Computed values

When CsTlSnCl6 (F-43m) is calculated with DFT (PBEsol), the energy relative to the composition-weighted average of Tl2SnCl6 and Cs2SnCl6 in their Fm-3m forms is 5.856 meV per atom.